Within PBEsol+D3, Cu2HgIn2Se3S2 (space group Cm) is found to have a formation energy referenced to the Cm phases of Cu2HgIn2S5 and Cu2HgIn2Se5 of -4.711 meV/atom.
Cu2HgIn2Se4S (space group Cm) was studied in DFT-LDA (remark: doubtful: it includes the strain energy of another functional's geometry), where its formation energy referenced to the Cm phases of Cu2HgIn2S5 and Cu2HgIn2Se5 equals -0.633 meV/atom.